First-principles data

PBEsol predicts that a neutral N interstitial in CuAu-ordered AlGaN2 (space group P-4m2) (32-atom cell) has a net spin magnetization integrated over the cell of 1 μ_B and a maximum local spin moment of 0.297 μ_B. PBEsol gives Ge on the Al site (5-fold site) in Al2O3 (space group R3m) (1 in 14) (remark: doubtful) a net spin magnetization integrated over the cell of 0.111 μ_B and a maximum local spin moment of 0.017 μ_B. r2SCAN gives Sn on the As site (next to 4 Ga) in AlGa2PAs2 (space group P3m1) (1 in 8) (remark: doubtful: the moment doesn't fit the electron count, so bands are partly filled on this k-mesh) a net spin magnetization integrated over the cell of 0.556 μ_B and a maximum local spin moment of 0.068 μ_B. HSE06 gives Sn substituting for Sb (site 1 of 2) in Al5PAs2Sb2 (space group Cm) (1 in 6) (remark: doubtful) a net spin magnetization integrated over the cell of 0.000 μ_B and a maximum local spin moment of 0.000 μ_B. PBEsol predicts that a neutral Al monovacancy (site 3 of 3) in ordered Ga0.5Al0.5P (space group Cm) (36-atom cell) has a net spin magnetization integrated over the cell of 1.073 μ_B and a maximum local spin moment of 0.160 μ_B. PBE gives Li on the Zn site in AlZnScO4 (space group R3m) (under -3% of biaxial strain in the (0001) plane (on the ordered crystal's own axes), 1 in 4) (remark: doubtful) a net spin magnetization integrated over the cell of 0.968 μ_B and a maximum local spin moment of 0.141 μ_B. PBE+U predicts that In on the Ti site in ordered BaZr0.5Ti0.5O3 (space group Pmm2) (1 in 4) (remark: doubtful: the moment doesn't fit the electron count, so bands are partly filled on this k-mesh) has a net spin magnetization integrated over the cell of 0.862 μ_B and a maximum local spin moment of 0.083 μ_B. PBE gives In substituting for Hf in HfSiO4 (space group P63mc) (25% In) a net spin magnetization integrated over the cell of 1 μ_B and a maximum local spin moment of 0.240 μ_B. RPBE predicts that a neutral Al monovacancy (site 2 of 2) in ordered In0.25Al0.75P (space group I-42m) (32-atom cell) (remark: doubtful: the moment doesn't fit the electron count, so bands are partly filled on this k-mesh) has a net spin magnetization integrated over the cell of 1.542 μ_B and a maximum local spin moment of 0.242 μ_B. PBEsol gives a neutral Mg monovacancy (site 3 of 3) in ordered Mg0.375Zn0.625O (space group P3m1) (48-atom cell) (remark: doubtful: the moment doesn't fit the electron count, so bands are partly filled on this k-mesh) a net spin magnetization integrated over the cell of 1.838 μ_B and a maximum local spin moment of 0.310 μ_B. mBJ gives Zr on the Nb site (site 2 of 2) in Nb2YLaO8 (space group C2) (25% Zr) a net spin magnetization integrated over the cell of 1 μ_B and a maximum local spin moment of 0.427 μ_B. PBE predicts that Fe on the Co site in BiCoZr (space group F-43m) (25% Fe) has a net spin magnetization integrated over the cell of 1 μ_B and a maximum local spin moment of 1.266 μ_B. r²SCAN+rVV10 gives a neutral Zn monovacancy in wurtzite ZnS (36-atom cell) (remark: doubtful: the moment doesn't fit the electron count, so bands are partly filled on this k-mesh) a net spin magnetization integrated over the cell of 1.248 μ_B and a maximum local spin moment of 0.141 μ_B. PBE gives Sb substituting for Ge in Ge3Si3N8 (space group P-6) (11.1% Sb) (remark: doubtful: the moment doesn't fit the electron count, so bands are partly filled on this k-mesh) a net spin magnetization integrated over the cell of 0.888 μ_B and a maximum local spin moment of 0.175 μ_B. PBE+rVV10L+U predicts that Re on the Mo site in ordered W0.5Mo0.5Se2 (space group P-6m2) (1 in 4) (remark: doubtful) has a net spin magnetization integrated over the cell of 0.139 μ_B and a maximum local spin moment of 0.050 μ_B. r²SCAN0 gives a neutral P-on-Al antisite in ordered In0.5Al0.5P0.5Sb0.5 (space group P3m1) (36-atom cell) a net spin magnetization integrated over the cell of 0.000 μ_B and a maximum local spin moment of 0.001 μ_B. r2SCAN predicts that Br on the S site in rhombohedral Cr2S3 (space group R-3) (1 in 18) has a net spin magnetization integrated over the cell of 1 μ_B and a maximum local spin moment of 3.403 μ_B. PBE predicts that P substituting for Te (3-fold site) in a sheet of Sb2Te3 (8.33% P) (remark: doubtful) has a net spin magnetization integrated over the cell of 0.118 μ_B and a maximum local spin moment of 0.009 μ_B. PBEsol gives a neutral Cr-on-Li antisite (site 2 of 3) in CrMoLi4O8 (space group Amm2) (28-atom cell) a net spin magnetization integrated over the cell of 5 μ_B and a maximum local spin moment of 2.074 μ_B. PBEsol predicts that a neutral Ga vacancy in GaAl3O6 (space group R3) (40-atom cell) has a net spin magnetization integrated over the cell of 3 μ_B and a maximum local spin moment of 0.388 μ_B. r2SCAN predicts that Zn substituting for B in LiBO2 (space group I-42d) (25% Zn) has a net spin magnetization integrated over the cell of 1 μ_B and a maximum local spin moment of 0.111 μ_B. PBEsol gives a neutral Si vacancy in Mg2GeSiN4 (space group I-4) (40-atom cell) a net spin magnetization integrated over the cell of 4.001 μ_B and a maximum local spin moment of 0.532 μ_B. PBE0 gives Bi on the Sn site in ordered Sn0.5Ge0.25Si0.25O2 (space group Cmmm) (1 in 4) (remark: doubtful) a net spin magnetization integrated over the cell of 0.000 μ_B and a maximum local spin moment of 0.000 μ_B. PBE gives In on the Ge site (site 2 of 2) in Ge5HfN8 (space group I-4) (1 in 10) (remark: doubtful) a net spin magnetization integrated over the cell of 1 μ_B. PBEsol predicts that F on the O site (site 1 of 4) in ordered Ge0.5Si0.5O2 (space group P21) (1 in 16) has a net spin magnetization integrated over the cell of 1 μ_B and a maximum local spin moment of 0.219 μ_B. TPSS predicts that Ti on the Ta site (site 2 of 2) in Ta2LuYO8 (space group P2) (1 in 4) has a net spin magnetization integrated over the cell of 1 μ_B and a maximum local spin moment of 0.118 μ_B. RPBE predicts that Cl on the Te site (site 2 of 6) in a sheet of BiSb3Te6 (1 in 12) (remark: doubtful) has a net spin magnetization integrated over the cell of 0.019 μ_B and a maximum local spin moment of 0.002 μ_B. PBE gives a neutral Ge monovacancy (site 2 of 2) in SiGe2N4 (space group P21/m) (28-atom cell) a net spin magnetization integrated over the cell of 4 μ_B and a maximum local spin moment of 0.614 μ_B. r²SCAN+rVV10 predicts that a neutral S monovacancy in O3-type CrNaS2 (28-atom cell) has a net spin magnetization integrated over the cell of 21 μ_B and a maximum local spin moment of 2.829 μ_B. PBEsol predicts that a neutral Ni vacancy in K2NiF4 (space group I4/mmm) (28-atom cell) has a net spin magnetization integrated over the cell of 0.000 μ_B and a maximum local spin moment of 1.183 μ_B. r²SCAN+D3(BJ) gives a neutral Al monovacancy in AlIn2NP2 (space group P3m1) (24-atom cell) (remark: doubtful: the moment doesn't fit the electron count, so bands are partly filled on this k-mesh) a net spin magnetization integrated over the cell of 0.598 μ_B and a maximum local spin moment of 0.049 μ_B. r²SCAN+D3(BJ) gives As on the O site (4-fold site) in A-La2O3 (1 in 18) a net spin magnetization integrated over the cell of 1 μ_B and a maximum local spin moment of 0.417 μ_B.